[DFT (r2SCAN)] MoMnNi₆ (P4/mmm, #123): calculated electronic band gap = 0.00 eV